Relaxed structures from a DFT study of the ligand transfer F* + Ga(NMe2)3 → NMe2* + GaF(NMe2)2, which hands NMe2 to a top Zn atom (originally bonded to 4 F and 1 O) on fluorinated wurtzite ZnO(10-10), with 11.9 F per nm²

They can include metastable forms and reference structures, such as a clean host or a free molecule. Learned potentials proposed many of the starting structures, and made any amorphous part.

A slab (C6F32GaH18N3O48Zn64, net moment 0.4 μB), relaxed in r2SCAN+rVV10 with the first 72 atoms held:
172
Lattice="12.232 0 0 -5.4269 10.9622 0 0 0 30" pbc="T T F"
F 7.604 2.604 6
F 3.189 5.344 6
F -1.225 8.085 6
F 6.592 10.825 6
F 5.708 0.108 6.566
F 1.293 2.848 6.566
F 9.11 5.589 6.566
F 4.696 8.329 6.566
Zn 0.763 1.065 7.164
Zn 8.58 3.806 7.164
Zn 4.166 6.546 7.164
Zn -0.249 9.287 7.164
Zn 6.806 1.475 7.353
Zn 2.391 4.216 7.353
Zn -2.023 6.957 7.353
Zn 5.794 9.697 7.353
O 2.419 0.333 7.753
O 10.237 3.073 7.753
O 5.822 5.814 7.753
O 1.407 8.554 7.753
F 8.484 0.379 7.923
F 4.069 3.119 7.923
F -0.345 5.86 7.923
F 7.472 8.6 7.923
O 11.643 0.29 8.563
Zn 10.093 1.431 8.645
O 7.228 3.031 8.563
Zn 5.678 4.171 8.645
O 2.813 5.771 8.563
Zn 1.264 6.912 8.645
O -1.601 8.512 8.563
Zn -3.151 9.652 8.645
Zn 3.641 1.34 8.679
Zn -0.774 4.081 8.679
Zn 7.043 6.822 8.679
Zn 2.629 9.562 8.679
F 5.519 0.695 8.988
F 1.105 3.436 8.988
F 8.922 6.176 8.988
F 4.507 8.917 8.988
Zn 12.2 0.006 10.413
Zn 7.785 2.747 10.413
Zn 3.371 5.487 10.413
Zn -1.044 8.228 10.413
O 9.46 1.704 10.505
O 5.045 4.444 10.505
O 0.63 7.185 10.505
O -3.784 9.925 10.505
O 3.331 1.725 10.573
O -1.083 4.466 10.573
O 6.734 7.206 10.573
O 2.319 9.947 10.573
Zn 6.114 0.017 10.766
Zn 1.699 2.757 10.766
Zn -2.716 5.498 10.766
Zn 5.102 8.238 10.766
Zn 9.171 0.023 11.44
Zn 10.832 2.724 11.447
Zn 4.756 2.763 11.44
Zn 0.342 5.504 11.44
Zn 6.417 5.465 11.447
Zn -4.073 8.244 11.44
Zn 2.002 8.205 11.447
Zn -2.412 10.946 11.447
O 0.27 1.677 11.48
O 6.446 1.766 11.519
O 8.087 4.417 11.48
O 2.031 4.507 11.519
O -2.384 7.247 11.519
O 3.673 7.158 11.48
O -0.742 9.898 11.48
O 5.433 9.988 11.519
O 8.669 0.384 13.324
O 4.252 3.136 13.308
Zn 8.636 4.013 13.311
O 5.877 5.802 13.319
O -0.168 5.857 13.32
Zn 4.196 6.834 13.344
O 1.467 8.525 13.345
O 7.672 8.618 13.336
Zn -0.221 9.551 13.338
O 2.479 0.272 13.366
Zn 0.803 1.323 13.35
Zn 6.984 1.392 13.37
O 10.33 3.007 13.357
Zn 2.576 4.162 13.372
Zn -1.834 6.906 13.375
Zn 5.982 9.627 13.372
Zn 3.906 1.382 14.025
Zn -0.444 4.084 14.039
Zn 7.349 6.841 13.999
O 8.966 5.777 14.143
Zn 2.885 9.607 14.084
O 5.542 0.338 14.223
O 1.192 3.054 14.247
O 4.537 8.579 14.234
O 7.259 3.067 14.326
O 2.836 5.838 14.325
O 11.709 0.31 14.371
Zn 10.029 1.338 14.422
Zn 5.602 4.134 14.358
Zn 1.151 6.865 14.412
O -1.565 8.575 14.351
Zn -3.25 9.598 14.496
F -1.045 4.679 15.848
F 6.697 7.401 15.817
F 3.429 2.025 15.855
F 2.235 10.248 15.876
Zn 9.286 5.296 15.99
Zn 4.841 8.197 16.116
Zn 0.324 10.93 16.11
Zn 0.128 0.042 16.225
Zn 1.539 2.692 16.158
Zn 7.875 2.762 16.164
O 5.073 4.533 16.199
Zn 3.466 5.614 16.167
Zn -0.964 8.306 16.214
O 9.43 1.632 16.27
O 0.597 7.166 16.27
O -3.812 9.794 16.407
F -2.53 7.094 16.627
F 6.221 1.754 16.873
F 1.876 4.521 16.872
F 5.283 9.956 16.921
O 0.224 1.736 17.03
O 8.101 4.398 17.071
O 3.613 7.237 17.095
O -0.838 9.948 17.158
Zn 4.675 3.002 17.34
Zn 8.006 8.091 17.323
Zn 0.187 5.594 17.447
Zn 9.035 0.087 17.475
Zn 10.786 2.469 17.584
Zn 6.45 5.213 17.564
Zn 1.941 7.961 17.634
Zn -2.471 10.284 18.062
F 3.182 2.262 18.286
F -0.857 4.208 18.296
F 6.776 6.96 18.286
F 2.494 9.726 18.322
F -3.001 8.488 18.735
F 9.907 1.213 18.817
F 5.559 3.98 18.782
F 0.967 6.749 18.823
H 0.527 0.853 19.081
H 5.378 0.17 19.209
H 6.669 1.351 19.499
H -4.931 10.08 19.497
C 0.874 0.104 19.792
N 2.357 0.087 19.836
H 2.254 5.044 19.88
C 5.86 0.778 19.98
Ga 3.148 1.82 20.177
H 3.847 4.493 20.427
H 0.223 3.578 20.467
N 4.927 1.654 20.639
H 6.345 0.089 20.689
C 2.792 4.543 20.7
H 0.455 0.321 20.779
H -3.105 9.165 20.821
H -1.562 10.025 20.932
C -2.645 10.144 20.939
N 2.258 3.222 20.972
H 6.297 3.154 21.184
C 0.854 3.252 21.308
H 0.505 2.275 21.64
C 5.547 2.491 21.636
H 2.688 5.187 21.583
H -2.943 10.568 21.904
H 4.801 3.104 22.142
H 0.684 3.963 22.127
H 6.058 1.882 22.395

A slab (C2F31H6NO48Zn64), relaxed in r2SCAN+rVV10 with the first 72 atoms held:
152
Lattice="12.232 0 0 -5.4269 10.9622 0 0 0 30" pbc="T T F"
F 7.604 2.604 6
F 3.189 5.344 6
F -1.225 8.085 6
F 6.592 10.825 6
F 5.708 0.108 6.566
F 1.293 2.848 6.566
F 9.11 5.589 6.566
F 4.696 8.329 6.566
Zn 0.763 1.065 7.164
Zn 8.58 3.806 7.164
Zn 4.166 6.546 7.164
Zn -0.249 9.287 7.164
Zn 6.806 1.475 7.353
Zn 2.391 4.216 7.353
Zn -2.023 6.957 7.353
Zn 5.794 9.697 7.353
O 2.419 0.333 7.753
O 10.237 3.073 7.753
O 5.822 5.814 7.753
O 1.407 8.554 7.753
F 8.484 0.379 7.923
F 4.069 3.119 7.923
F -0.345 5.86 7.923
F 7.472 8.6 7.923
O 11.643 0.29 8.563
Zn 10.093 1.431 8.645
O 7.228 3.031 8.563
Zn 5.678 4.171 8.645
O 2.813 5.771 8.563
Zn 1.264 6.912 8.645
O -1.601 8.512 8.563
Zn -3.151 9.652 8.645
Zn 3.641 1.34 8.679
Zn -0.774 4.081 8.679
Zn 7.043 6.822 8.679
Zn 2.629 9.562 8.679
F 5.519 0.695 8.988
F 1.105 3.436 8.988
F 8.922 6.176 8.988
F 4.507 8.917 8.988
Zn 12.2 0.006 10.413
Zn 7.785 2.747 10.413
Zn 3.371 5.487 10.413
Zn -1.044 8.228 10.413
O 9.46 1.704 10.505
O 5.045 4.444 10.505
O 0.63 7.185 10.505
O -3.784 9.925 10.505
O 3.331 1.725 10.573
O -1.083 4.466 10.573
O 6.734 7.206 10.573
O 2.319 9.947 10.573
Zn 6.114 0.017 10.766
Zn 1.699 2.757 10.766
Zn -2.716 5.498 10.766
Zn 5.102 8.238 10.766
Zn 9.171 0.023 11.44
Zn 10.832 2.724 11.447
Zn 4.756 2.763 11.44
Zn 0.342 5.504 11.44
Zn 6.417 5.465 11.447
Zn -4.073 8.244 11.44
Zn 2.002 8.205 11.447
Zn -2.412 10.946 11.447
O 0.27 1.677 11.48
O 6.446 1.766 11.519
O 8.087 4.417 11.48
O 2.031 4.507 11.519
O -2.384 7.247 11.519
O 3.673 7.158 11.48
O -0.742 9.898 11.48
O 5.433 9.988 11.519
O 8.656 0.39 13.321
O 4.243 3.134 13.3
Zn 8.658 4.069 13.334
O 5.862 5.778 13.303
Zn 4.208 6.829 13.342
O 1.446 8.53 13.331
O 7.624 8.55 13.285
O 2.486 0.274 13.361
Zn 0.797 1.343 13.357
Zn 6.999 1.43 13.37
O 10.33 3.043 13.376
Zn 2.576 4.176 13.378
O -0.171 5.791 13.358
Zn -1.815 6.877 13.366
Zn -0.235 9.584 13.353
Zn 5.989 9.623 13.367
Zn 7.303 6.827 14.05
Zn 2.916 9.598 14.016
Zn 3.86 1.418 14.091
O 5.535 0.382 14.199
O 1.246 3.051 14.243
Zn -0.445 4.014 14.227
O 8.969 5.831 14.201
O 4.547 8.567 14.222
O 11.665 0.323 14.263
O 7.253 3.119 14.292
O 2.838 5.859 14.332
O -1.58 8.562 14.34
Zn 5.57 4.129 14.374
Zn 1.15 6.855 14.358
Zn -3.31 9.564 14.413
Zn 10.033 1.37 14.469
F 3.482 2.104 15.939
F 6.544 7.031 15.876
F 2.129 9.966 15.852
F -1.053 4.917 15.964
Zn 5.771 0.098 16.083
Zn 9.257 5.525 16.082
Zn 4.987 8.245 16.101
O -4.235 9.635 16.084
Zn 0.08 0.214 16.192
O 9.135 1.515 16.224
Zn 1.496 2.638 16.215
Zn 7.812 2.901 16.154
O 5.099 4.477 16.231
Zn 3.553 5.606 16.154
Zn -1.016 8.404 16.204
O -0.351 2.121 16.319
O 0.635 7.289 16.282
F 1.951 4.508 16.812
F 6.306 1.786 16.919
F -2.493 7.256 16.939
F 5.188 10.035 16.892
O 3.656 7.283 17.016
O 8.096 4.505 17.08
O -0.818 10.042 17.084
Zn 2.071 8.274 17.155
Zn 0.326 5.745 17.347
Zn 8.916 0.064 17.494
F 1.675 1.063 17.521
Zn 10.492 2.363 17.515
Zn 4.756 3.044 17.532
Zn 6.464 5.416 17.537
Zn -4.122 8.475 17.555
Zn 3.231 0.013 17.996
F 7.074 7.11 18.353
F 2.384 9.743 18.352
H -1.876 3.829 18.493
F 4.066 1.67 18.618
F 9.839 1.121 18.837
F 5.46 4.348 18.811
F -3.144 9.515 18.848
H -2.17 5.531 18.887
H 0.567 3.012 19.025
N -0.138 5.025 18.998
C -1.487 4.73 19.175
H 1.772 4.249 19.444
C 0.718 3.987 19.538
H -1.734 4.359 20.176
H 0.499 3.821 20.598

A slab (C6F32GaH18N3O48Zn64, net moment 0.3 μB), relaxed in r2SCAN+rVV10 with the first 72 atoms held:
172
Lattice="12.232 0 0 -5.4269 10.9622 0 0 0 30" pbc="T T F"
F 7.604 2.604 6
F 3.189 5.344 6
F -1.225 8.085 6
F 6.592 10.825 6
F 5.708 0.108 6.566
F 1.293 2.848 6.566
F 9.11 5.589 6.566
F 4.696 8.329 6.566
Zn 0.763 1.065 7.164
Zn 8.58 3.806 7.164
Zn 4.166 6.546 7.164
Zn -0.249 9.287 7.164
Zn 6.806 1.475 7.353
Zn 2.391 4.216 7.353
Zn -2.023 6.957 7.353
Zn 5.794 9.697 7.353
O 2.419 0.333 7.753
O 10.237 3.073 7.753
O 5.822 5.814 7.753
O 1.407 8.554 7.753
F 8.484 0.379 7.923
F 4.069 3.119 7.923
F -0.345 5.86 7.923
F 7.472 8.6 7.923
O 11.643 0.29 8.563
Zn 10.093 1.431 8.645
O 7.228 3.031 8.563
Zn 5.678 4.171 8.645
O 2.813 5.771 8.563
Zn 1.264 6.912 8.645
O -1.601 8.512 8.563
Zn -3.151 9.652 8.645
Zn 3.641 1.34 8.679
Zn -0.774 4.081 8.679
Zn 7.043 6.822 8.679
Zn 2.629 9.562 8.679
F 5.519 0.695 8.988
F 1.105 3.436 8.988
F 8.922 6.176 8.988
F 4.507 8.917 8.988
Zn 12.2 0.006 10.413
Zn 7.785 2.747 10.413
Zn 3.371 5.487 10.413
Zn -1.044 8.228 10.413
O 9.46 1.704 10.505
O 5.045 4.444 10.505
O 0.63 7.185 10.505
O -3.784 9.925 10.505
O 3.331 1.725 10.573
O -1.083 4.466 10.573
O 6.734 7.206 10.573
O 2.319 9.947 10.573
Zn 6.114 0.017 10.766
Zn 1.699 2.757 10.766
Zn -2.716 5.498 10.766
Zn 5.102 8.238 10.766
Zn 9.171 0.023 11.44
Zn 10.832 2.724 11.447
Zn 4.756 2.763 11.44
Zn 0.342 5.504 11.44
Zn 6.417 5.465 11.447
Zn -4.073 8.244 11.44
Zn 2.002 8.205 11.447
Zn -2.412 10.946 11.447
O 0.27 1.677 11.48
O 6.446 1.766 11.519
O 8.087 4.417 11.48
O 2.031 4.507 11.519
O -2.384 7.247 11.519
O 3.673 7.158 11.48
O -0.742 9.898 11.48
O 5.433 9.988 11.519
Zn 0.8 1.303 13.34
O 10.288 2.99 13.333
O 4.235 3.106 13.3
Zn 8.636 4.042 13.319
Zn 2.585 4.165 13.349
O -0.204 5.833 13.317
O 5.859 5.782 13.284
Zn 4.222 6.88 13.35
O 7.668 8.615 13.345
Zn -0.196 9.564 13.347
O 2.47 0.241 13.373
O 8.656 0.355 13.367
Zn 7.015 1.443 13.375
Zn -1.831 6.93 13.372
O 1.479 8.514 13.354
Zn 5.984 9.651 13.385
Zn 7.342 6.827 13.941
Zn 3.906 1.348 14.01
Zn -0.513 4.084 14.046
Zn 2.915 9.562 14.13
O 5.584 0.37 14.211
O 1.151 3.085 14.16
O 8.978 5.792 14.19
Zn 5.554 4.137 14.331
O 2.839 5.853 14.265
O 4.594 8.581 14.307
O 11.688 0.342 14.39
Zn 9.999 1.359 14.443
O 7.261 3.13 14.381
Zn 1.137 6.829 14.383
O -1.518 8.563 14.377
Zn -3.228 9.546 14.525
F 6.594 6.971 15.744
F 3.353 1.956 15.831
F -1.297 4.328 15.882
Zn 1.517 2.769 16.028
Zn 9.302 5.478 16.045
F 2.126 9.951 15.979
Zn 5.796 0.08 16.105
O 4.96 4.482 16.15
Zn 3.417 5.699 16.105
Zn 0.173 0.071 16.233
Zn 7.802 2.941 16.241
O 0.581 6.981 16.235
Zn 5.066 8.223 16.213
Zn -0.815 8.293 16.237
O 9.365 1.802 16.283
O -3.823 9.765 16.402
F -2.495 7.223 16.79
F 6.223 1.866 16.903
F 2.115 4.414 16.91
F 5.296 10.069 16.916
O 0.253 1.812 16.976
O 3.629 7.324 17.029
O -0.811 9.991 17.048
O 7.953 4.679 17.227
Zn 10.874 2.719 17.386
Zn 4.511 3.028 17.428
Zn 6.109 5.567 17.362
Zn 2.25 8.502 17.527
Zn 9.294 0.403 17.63
Zn -2.444 10.762 17.625
Zn 0.758 6.066 17.862
Zn -3.979 8.231 17.934
F 6.391 7.423 18.06
F 3.537 1.607 18.285
F -1.78 4.447 18.344
F 2.813 10.112 18.495
H 0.893 3.167 18.692
F 5.291 4.34 18.694
F 0.886 7.941 18.696
F 10.22 1.562 18.852
Ga 8.701 4.889 18.972
H -1.365 6.987 18.987
F -3.395 9.775 19.004
H 6.844 2.6 19.16
N 8.795 6.787 19.401
N 0.926 5.123 19.479
C 1.012 3.698 19.632
C -2.056 7.135 19.815
H 8.088 1.633 19.991
C 7.444 2.521 20.065
H 1.984 3.403 20.056
H -2.009 8.184 20.111
H 0.241 3.339 20.332
N 8.206 3.732 20.286
H 6.876 6.76 20.319
H 0.981 6.884 20.611
C 7.898 7.045 20.56
C 1.125 5.813 20.725
H -1.717 6.52 20.656
H 7.922 8.111 20.803
H 6.743 2.354 20.894
H 2.14 5.631 21.109
H 9.836 2.789 21.274
C 9.112 3.606 21.412
H 8.219 6.479 21.441
H 0.433 5.426 21.489
H 9.676 4.53 21.571
H 8.55 3.404 22.334

A slab (C6F32GaH18N3O48Zn64), relaxed in r2SCAN+rVV10 with the first 72 atoms held:
172
Lattice="12.232 0 0 -5.4269 10.9622 0 0 0 30" pbc="T T F"
F 7.604 2.604 6
F 3.189 5.344 6
F -1.225 8.085 6
F 6.592 10.825 6
F 5.708 0.108 6.566
F 1.293 2.848 6.566
F 9.11 5.589 6.566
F 4.696 8.329 6.566
Zn 0.763 1.065 7.164
Zn 8.58 3.806 7.164
Zn 4.166 6.546 7.164
Zn -0.249 9.287 7.164
Zn 6.806 1.475 7.353
Zn 2.391 4.216 7.353
Zn -2.023 6.957 7.353
Zn 5.794 9.697 7.353
O 2.419 0.333 7.753
O 10.237 3.073 7.753
O 5.822 5.814 7.753
O 1.407 8.554 7.753
F 8.484 0.379 7.923
F 4.069 3.119 7.923
F -0.345 5.86 7.923
F 7.472 8.6 7.923
O 11.643 0.29 8.563
Zn 10.093 1.431 8.645
O 7.228 3.031 8.563
Zn 5.678 4.171 8.645
O 2.813 5.771 8.563
Zn 1.264 6.912 8.645
O -1.601 8.512 8.563
Zn -3.151 9.652 8.645
Zn 3.641 1.34 8.679
Zn -0.774 4.081 8.679
Zn 7.043 6.822 8.679
Zn 2.629 9.562 8.679
F 5.519 0.695 8.988
F 1.105 3.436 8.988
F 8.922 6.176 8.988
F 4.507 8.917 8.988
Zn 12.2 0.006 10.413
Zn 7.785 2.747 10.413
Zn 3.371 5.487 10.413
Zn -1.044 8.228 10.413
O 9.46 1.704 10.505
O 5.045 4.444 10.505
O 0.63 7.185 10.505
O -3.784 9.925 10.505
O 3.331 1.725 10.573
O -1.083 4.466 10.573
O 6.734 7.206 10.573
O 2.319 9.947 10.573
Zn 6.114 0.017 10.766
Zn 1.699 2.757 10.766
Zn -2.716 5.498 10.766
Zn 5.102 8.238 10.766
Zn 9.171 0.023 11.44
Zn 10.832 2.724 11.447
Zn 4.756 2.763 11.44
Zn 0.342 5.504 11.44
Zn 6.417 5.465 11.447
Zn -4.073 8.244 11.44
Zn 2.002 8.205 11.447
Zn -2.412 10.946 11.447
O 0.27 1.677 11.48
O 6.446 1.766 11.519
O 8.087 4.417 11.48
O 2.031 4.507 11.519
O -2.384 7.247 11.519
O 3.673 7.158 11.48
O -0.742 9.898 11.48
O 5.433 9.988 11.519
O 2.48 0.3 13.343
O 8.657 0.384 13.331
Zn 0.794 1.329 13.339
O 10.276 3.01 13.333
O 4.253 3.138 13.311
O -0.187 5.847 13.312
O 5.936 5.78 13.349
Zn 4.242 6.78 13.315
O 1.447 8.513 13.32
O 7.66 8.584 13.326
Zn -0.22 9.568 13.35
Zn 6.989 1.424 13.371
Zn 8.623 4.091 13.363
Zn 2.569 4.151 13.372
Zn -1.849 6.901 13.386
Zn 5.993 9.627 13.379
Zn 2.904 9.573 13.995
Zn 3.891 1.398 14.068
Zn -0.549 4.114 14.074
Zn 7.407 6.816 14.098
O 5.545 0.369 14.207
O 1.12 3.09 14.178
O 4.536 8.542 14.153
O 11.659 0.356 14.32
O 7.267 3.078 14.342
O 2.854 5.835 14.295
O 9.036 5.782 14.296
O -1.56 8.573 14.329
Zn 5.594 4.119 14.412
Zn 1.158 6.835 14.379
Zn -3.242 9.59 14.426
Zn 9.983 1.384 14.452
F 3.262 2.097 15.84
F 6.675 7.463 15.834
F 2.221 10.044 15.83
F -1.098 4.391 15.94
Zn 4.802 8.106 16.028
Zn 5.825 0.017 16.096
Zn 1.334 2.797 16.074
Zn 0.044 0.116 16.178
Zn 7.922 2.85 16.192
O 4.978 4.464 16.24
Zn 3.432 5.617 16.16
O 0.606 7.135 16.213
Zn -0.945 8.283 16.207
O 9.406 1.629 16.343
Zn 9.464 5.433 16.264
O -3.845 9.937 16.251
F -2.702 7.38 16.689
F 5.258 9.899 16.655
F 1.854 4.552 16.809
F 6.262 1.788 16.86
O 7.991 4.541 16.985
O -0.826 9.973 17.016
O 0.207 1.754 17.093
O 3.515 7.278 17.063
Zn 9.034 -0.001 17.347
Zn 4.58 2.879 17.415
Zn 1.912 8.258 17.44
Zn 7.933 8.382 17.441
Zn 6.336 5.259 17.557
Zn -2.478 10.691 17.612
Zn 0.492 5.925 17.778
Zn 10.785 2.202 17.895
F -1.532 5.592 18.147
F 3.524 1.5 18.268
F 6.84 7.019 18.275
F 2.348 9.944 18.307
F 10.27 0.461 18.729
F 0.608 7.691 18.734
H 1.039 2.956 18.824
F 5.401 4.019 18.777
F -3.47 9.507 18.806
H 8.449 3.794 18.976
H 2.53 3.852 19.161
C 1.508 3.666 19.505
N 10.353 3.113 19.616
N 0.771 4.942 19.573
H 8.456 2.168 19.707
C 8.875 3.178 19.767
Ga -1.143 4.883 19.89
H 8.591 6.165 19.862
H 2.488 6.047 20.155
H 1.588 3.208 20.496
C 1.492 5.807 20.541
H -2.941 7.659 20.491
H -0.297 2.09 20.622
C 10.872 2.291 20.747
H 8.611 3.602 20.741
C -3.177 6.614 20.742
H 0.956 6.735 20.705
H 10.351 1.336 20.782
N -2.009 5.858 21.161
H 1.619 5.276 21.49
H 8.298 6.624 21.538
H 10.708 2.82 21.694
H -1.006 7.463 22.147
C -1.364 6.436 22.32
H -0.514 5.831 22.641
H -2.071 6.476 23.16

A slab (C6F32GaH18N3O48Zn64), relaxed in r2SCAN+rVV10 with the first 72 atoms held:
172
Lattice="12.232 0 0 -5.4269 10.9622 0 0 0 30" pbc="T T F"
F 7.604 2.604 6
F 3.189 5.344 6
F -1.225 8.085 6
F 6.592 10.825 6
F 5.708 0.108 6.566
F 1.293 2.848 6.566
F 9.11 5.589 6.566
F 4.696 8.329 6.566
Zn 0.763 1.065 7.164
Zn 8.58 3.806 7.164
Zn 4.166 6.546 7.164
Zn -0.249 9.287 7.164
Zn 6.806 1.475 7.353
Zn 2.391 4.216 7.353
Zn -2.023 6.957 7.353
Zn 5.794 9.697 7.353
O 2.419 0.333 7.753
O 10.237 3.073 7.753
O 5.822 5.814 7.753
O 1.407 8.554 7.753
F 8.484 0.379 7.923
F 4.069 3.119 7.923
F -0.345 5.86 7.923
F 7.472 8.6 7.923
O 11.643 0.29 8.563
Zn 10.093 1.431 8.645
O 7.228 3.031 8.563
Zn 5.678 4.171 8.645
O 2.813 5.771 8.563
Zn 1.264 6.912 8.645
O -1.601 8.512 8.563
Zn -3.151 9.652 8.645
Zn 3.641 1.34 8.679
Zn -0.774 4.081 8.679
Zn 7.043 6.822 8.679
Zn 2.629 9.562 8.679
F 5.519 0.695 8.988
F 1.105 3.436 8.988
F 8.922 6.176 8.988
F 4.507 8.917 8.988
Zn 12.2 0.006 10.413
Zn 7.785 2.747 10.413
Zn 3.371 5.487 10.413
Zn -1.044 8.228 10.413
O 9.46 1.704 10.505
O 5.045 4.444 10.505
O 0.63 7.185 10.505
O -3.784 9.925 10.505
O 3.331 1.725 10.573
O -1.083 4.466 10.573
O 6.734 7.206 10.573
O 2.319 9.947 10.573
Zn 6.114 0.017 10.766
Zn 1.699 2.757 10.766
Zn -2.716 5.498 10.766
Zn 5.102 8.238 10.766
Zn 9.171 0.023 11.44
Zn 10.832 2.724 11.447
Zn 4.756 2.763 11.44
Zn 0.342 5.504 11.44
Zn 6.417 5.465 11.447
Zn -4.073 8.244 11.44
Zn 2.002 8.205 11.447
Zn -2.412 10.946 11.447
O 0.27 1.677 11.48
O 6.446 1.766 11.519
O 8.087 4.417 11.48
O 2.031 4.507 11.519
O -2.384 7.247 11.519
O 3.673 7.158 11.48
O -0.742 9.898 11.48
O 5.433 9.988 11.519
O 8.636 0.347 13.334
Zn 0.814 1.311 13.33
O 10.26 2.994 13.29
O 4.267 3.156 13.311
O -0.18 5.846 13.337
O 5.893 5.806 13.349
Zn 4.209 6.839 13.349
O 1.443 8.464 13.343
O 7.671 8.618 13.323
Zn -0.216 9.536 13.345
O 2.499 0.285 13.351
Zn 6.994 1.428 13.366
Zn 8.624 4.091 13.354
Zn 2.598 4.188 13.364
Zn -1.85 6.894 13.381
Zn 5.99 9.64 13.374
Zn 3.92 1.4 14.017
Zn -0.496 4.055 13.964
Zn 7.337 6.867 14.073
Zn 2.868 9.56 14.053
O 5.553 0.348 14.19
O 1.174 3.079 14.161
O 4.547 8.59 14.233
O 11.692 0.345 14.346
O 7.256 3.092 14.334
O 2.855 5.846 14.349
O 8.966 5.827 14.26
Zn 9.998 1.353 14.382
Zn 5.591 4.143 14.422
O -1.54 8.54 14.383
Zn -3.22 9.586 14.439
Zn 1.142 6.818 14.462
F -1.359 4.233 15.707
F 3.373 2.063 15.831
F 6.734 7.56 15.861
F 2.035 9.831 15.87
Zn 1.49 2.76 16.047
Zn 5.771 0.007 16.075
Zn 4.879 8.28 16.131
Zn 0.128 0.163 16.198
O 9.432 1.66 16.225
Zn 7.884 2.813 16.175
Zn 9.322 5.423 16.16
Zn 3.516 5.645 16.194
O 5.04 4.465 16.279
Zn -0.922 8.255 16.251
O -3.792 9.924 16.285
O 0.611 7.065 16.37
F 6.258 1.753 16.866
F 1.963 4.493 16.878
F -2.566 7.227 16.901
O 0.243 1.841 17.042
F 5.389 10.013 16.97
O 8.065 4.436 17.098
O 3.594 7.319 17.058
O -0.794 9.936 17.082
Zn 10.83 2.761 17.391
Zn 4.608 2.879 17.443
Zn 2.012 8.334 17.383
Zn 8.007 8.351 17.461
Zn 9.303 0.339 17.63
Zn 6.42 5.187 17.652
Zn -2.44 10.683 17.66
Zn 0.495 5.722 17.783
F -1.11 4.602 18.05
F 3.509 1.514 18.274
F 6.926 6.973 18.293
F 2.794 9.963 18.307
F 10.049 1.647 18.82
F 5.422 3.984 18.831
F -3.418 9.473 18.845
F 0.846 8.117 18.937
H 3.061 6.285 19.195
H 2.968 4.514 19.25
H 0.896 3.384 19.745
C 2.609 5.437 19.713
N 1.13 5.497 19.657
H -1.961 5.79 19.713
H -2.905 7.287 19.82
C 0.602 4.277 20.308
H 3.017 8.712 20.328
H -0.482 4.306 20.37
C -2.307 6.566 20.395
Ga 0.552 7.144 20.565
H 2.956 5.441 20.752
H -2.989 6.098 21.12
N -1.209 7.22 21.072
H 1.014 4.188 21.32
H -2.201 9.073 21.312
C 3.016 8.44 21.383
H 3.867 7.765 21.571
N 1.756 7.854 21.767
C -1.656 8.32 21.9
H 3.204 9.357 21.959
H -0.809 8.812 22.381
H -2.34 7.961 22.681
C 1.659 7.562 23.175
H 0.682 7.142 23.419
H 2.426 6.841 23.504
H 1.801 8.472 23.777
